Simulation summary

At the TASK on r²SCAN geometries level, InSb (F-43m) at a substitutional Sn doping level of 9.0×10²⁰ cm⁻³ (In-site dopant fraction x = 6.25%) (without spin-orbit coupling, r2SCAN+rVV10 cell size and shape kept as before doping, periodically spaced neutral dopants) (remark: not checked against measurements) shows a free-electron count per dopant of 1.

At the LAK on r²SCAN geometries level, InN (P63mc) with S on 1.39% of the N sites (4.5×10²⁰ cm⁻³) (periodic array of neutral dopants, at the undoped r2SCAN lattice, no spin-orbit coupling) (remark: not checked against measurements) shows a free-electron count per dopant of 1.

At the HSE06 on r²SCAN geometries level, cubic ZnS (F-43m) with Br on 6.25% of the S sites (1.6×10²¹ cm⁻³) (periodic array of neutral dopants, at the undoped r2SCAN lattice, no spin-orbit coupling) (remark: not checked against measurements) shows a free-electron count per dopant of 1 and a computed undoped host band gap of 3.355 eV.

According to LAK on r²SCAN geometries, BN in the cubic F-43m structure with 3.12% of the N atoms replaced by S (2.7×10²¹ cm⁻³) (non-SOC calculation, ordered array of neutral impurities, host at its undoped r2SCAN lattice constants) (remark: not checked against measurements) has a free-electron count per dopant of 1.

According to TASK on r²SCAN geometries, α-Ga2O3 (R-3c) doped with Ce on 3.12% of the Ga sites (1.3×10²¹ cm⁻³) (non-SOC calculation, ordered array of neutral impurities, host at its undoped r2SCAN lattice constants) (remark: not checked against measurements; one dopant per cell can't show mixed charge states; dopant states pin the Fermi level, so the carrier count is an estimate) has a free-electron count per dopant of 0.12.

According to HSE06 on r²SCAN geometries, MgZnO2 (Pmc21) with Al on 6.25% of the Mg sites (1.3×10²¹ cm⁻³) (ordered alloy, periodic array of neutral dopants, at the undoped r2SCAN lattice, no spin-orbit coupling) (remark: not checked against measurements) has a free-electron count per dopant of 1 and a computed undoped host band gap of 3.844 eV.

At the HSE06 on r²SCAN geometries level, anatase TiO2 (I41/amd) with H at 3.12% of the O positions and a dopant density of 1.8 × 10²¹ /cm³ (non-SOC calculation, ordered array of neutral impurities, host at its undoped r2SCAN lattice constants) (remark: not checked against measurements) shows a free-electron count per dopant of 1 and a computed undoped host band gap of 3.605 eV.

According to TASK on r²SCAN geometries, Se_P-doped InAlP2 (P-4m2) at 1.56% site fraction, 3.4×10²⁰ Se/cm³ (ordered-alloy model without spin-orbit coupling, periodic arrangement of neutral dopant atoms, undoped bulk r2SCAN cell dimensions) (remark: not checked against measurements) has a free-electron count per dopant of 1.

According to TASK on r²SCAN geometries, MgZnO2(Pmc21):Zr_Mg 6.25%, 1.3×10²¹ cm⁻³ (ordered-alloy model without spin-orbit coupling, periodic arrangement of neutral dopant atoms, undoped bulk r2SCAN cell dimensions) (remark: not checked against measurements) has a free-electron count per dopant of 2.